First-principles data

With PBE0-D3(BJ)/SMD//B3LYP-D4 with 12 explicit outer waters, we obtain for the reaction of [Mn(H2O)6]²⁺ with H2PO4⁻ in water to give [Mn(H2PO4)(H2O)5]⁺ and H2O (ligand, in any protonation state: phosphate) (remark: the same calculation in ωB97M-V/SMD missed its lab check; the method's mean absolute error on like measurements is 2.2 log units) a log K for binding at 25 °C of 3.0. Calculations on [La(H2O)9]³⁺(aq) + H2PO4⁻(aq) ⇌ [La(H2PO4)(H2O)8]²⁺(aq) + H2O (ligand, in any protonation state: phosphate) with ωB97M-V/SMD//B3LYP-D4 with no outer waters (remark: this method missed its lab check; the method's mean absolute error on like measurements is 8.1 log units) yield a log K for binding at 25 °C of 4.1 and a ΔrG⦵(25 °C) of -23.1 kJ/mol.